At the r2SCAN ΔSCF on r2SCAN+rVV10 geometries level, a C atom (in a molecule with no bond to the surface; bonded to 2 H, N and C; one of 4 alike) of intact adsorbed Zr(NEtMe)4 on Si3N4(0001) (β phase, NH2: 6.0 nm⁻², NH: 6.0 nm⁻²) (surface concentration Γ = 0.67 nm⁻²) (remark: its lab check passed, but had no case like this) shows an EB(C 1s) (adsorbate-free surface E_vac = 0, calibrated to one experimental line) of 290.19 eV.

According to r²SCAN, cobalt incorporated on the lanthanum sublattice (Co_La) in A-type lanthanum oxide (total magnetic moment 5 μB for q = +1 and 4 μB for q = 0) (remark: the host also self-traps holes; such barriers missed their lab check, and real ones can be far lower) has a ΔEb for hole capture, q = 0 (classical, from potential energy curves along the configuration coordinate) of 0.00 eV and a Marcus activation energy for hole capture by the defect in charge state 0 of 0.00 eV.

According to PBEsol on HSE06 geometries, a complex of calcium incorporated on the aluminum sublattice and carbon incorporated on the aluminum sublattice (Ca_Al–C_Al) in alpha-alumina (R-3c) (charge -3, spin 1/2, about C1 symmetry, nucleus: Ca with 6 O at 2.06 to 2.40 Å and 1 C at 2.75 Å, part of the defect, 2.75 Å from the atom with the most spin) (remark: the isotropic part lacks core polarization) has an isotropic ⁴³Ca hyperfine coupling a of 0.43 MHz and an anisotropic ⁴³Ca hyperfine constant b (A∥ = a + 2b) of -0.12 MHz.

At the GGA-PBEsol level, rutile TiO2 with 3 B for Ti and 1 interstitial B in 16 formula units (lowest arrangement found, stress-free, space group P1, the ideal rutile cell's axes a ≤ b) (remark: the same calculation in r2SCAN+rVV10 missed its lab check; the rutile cell can't hold a distortion that may lower it; the cell is polar, so this may be a frozen ferroelectric's response; undoped rutile TiO2 comes out much too soft) shows a frequency of the a-polarised soft phonon of 57 1/cm, a soft phonon frequency for polarization along b of 57 1/cm, an ω_soft (E ∥ c) of 143 1/cm, a Δε_soft/ε_ion along a of 0.47, a soft-mode fraction of the ionic dielectric tensor component ε_ion,bb of 0.49 and a ratio of the soft-mode dielectric strength to the ionic permittivity along c of 0.07.

According to RPBE, Ta(H) Σ3 (111)/[1-10] symmetric tilt grain boundary, bcc Ta host with H at the boundary (1 solute atom per 0.76 nm²) (remark: the same calculation in r2SCAN missed its lab check) has a min E_seg vs. interstitial solute in bulk Ta (E_seg < 0: segregation favored) of -0.06 eV.

At the HSE level, a complex of the nitrogen self-interstitial and scandium incorporated on the gallium sublattice (N_i–Sc_Ga) in hexagonal gallium nitride (charge +2, spin 1/2, about Cs symmetry, nucleus: Ga with 4 N at 1.94 to 1.96 Å, 3.57 Å from the atom with the most spin) shows an e²qQ/h for ⁶⁹Ga of -4.89 MHz, a quadrupole asymmetry parameter of 0.86 and a ∫(ρ↑ − ρ↓) dV over the atom's Voronoi cell of -0.001 electrons.

According to HSE, a complex of a lithium interstitial and beryllium incorporated on the gallium sublattice (Li_i–Be_Ga) in zinc-blende gallium arsenide (F-43m) (minimum-energy configuration at every charge state) has a minimum principal component of the elastic dipole tensor for q = 0 (positive = expansive) of -3.5 eV, a P2 (q = 0), elastic dipole tensor eigenvalue with P1 ≤ P2 ≤ P3 (positive for expansion) of -2.6 eV and a maximum eigenvalue of the elastic dipole tensor Pij for q = 0 (positive = expansive) of -2.6 eV.

At the r²SCAN level, an In atom (bonded to 6 O; to 7 O without the defect; 3.74 Å from the defect) at an O vacancy with one H 2.3 Å away (charge -1; as H on metal; the missing O was bonded to 1 In and 2 Zn; the metals nearest to the vacant site are Zn at 1.5 Å, Zn at 1.6 Å, In at 1.8 Å, In at 3.0 Å and In at 3.7 Å) in amorphous In-Zn oxide (In:Zn = 5:1) (remark: not checked against measurements; a learned potential made the glass; it may ionize in a larger cell; metals trap two of the electrons, and in HSE06 such forms are almost never as stable as charge +1; without the cell's charged background, about 0.2 eV higher per unit of positive charge; with the core hole its sign may differ) shows an initial-state chemical shift of the In 1s binding energy from its mean in the defect-free film of -0.12 eV and an In 1s BE shift (initial state only, same atom, defective minus pristine) of -0.36 eV.

At the DD-PBE0 on HSE06 geometries level, a complex of silicon incorporated on the zirconium sublattice and calcium incorporated on the zirconium sublattice (Si_Zr–Ca_Zr) in monoclinic zirconia (charge -1, spin 1/2, about C1 symmetry, nucleus: Zr with 7 O at 2.03 to 2.24 Å, 2.22 Å from the atom with the most spin) (remark: this charge is never the stable one) shows a quadrupole interaction constant eQV_zz/h for zirconium-91 of 28.1 MHz and a ∫(ρ↑ − ρ↓) dV over the atom's Voronoi cell of -0.007 electrons.

At the r²SCAN level, a Zn atom (neighbours O at 1.95, 1.97, 2.00 and 2.04 Å; nearest metal Ga at 3.04 Å; 2.01 Å from the defect) at an O vacancy (charge +2; the missing O was bonded to 2 Ga and 1 Zn; nearest metals Ga at 1.6 Å, Ga at 2.0 Å, Zn at 2.0 Å, Zn at 3.0 Å and Zn at 3.4 Å) in amorphous Ga-Zn oxide (Ga:Zn = 1:1) (remark: such values missed their lab check; a learned potential made the glass; includes a lasting rearrangement of the glass) shows a ⁶⁷Zn NMR quadrupolar coupling parameter C_Q of -16.9 MHz and a η (EFG) of 0.27.

According to GGA-PBEsol, Ca-Sn co-doped wurtzite GaN with 4.17% Ca and 4.17% Sn on the cation sites (cell and ions relaxed to zero stress, one Ga44Ca2Sn2N48 SQS cell, single ferroelectric domain) (remark: not checked against measurements) has an e33 of 0.84 C/m2, an e31 of -0.44 C/m2, an e15 of -0.31 C/m2 and an effective thin-film piezoelectric coefficient e31,f of -0.68 C/m2.

According to binary-encounter-Bethe (BEB) theory on G0W0 levels//ωB97X-D3(BJ), gaseous tBu (name: tert-butyl radical) (remark: not checked against measurements) has an electron-impact total ionization cross section (TICS) at 50 eV of 11.5 Å², an electron-impact total ionization cross section (TICS) at 70 eV of 12.0 Å², an electron-impact total ionization cross section (TICS) at 100 eV of 11.6 Å², an electron-impact total ionization cross section (TICS) at 200 eV of 9.09 Å², an electron-impact total ionization cross section (TICS) at 500 eV of 5.26 Å² and an electron-impact total ionization cross section (TICS) at 1000 eV of 3.17 Å².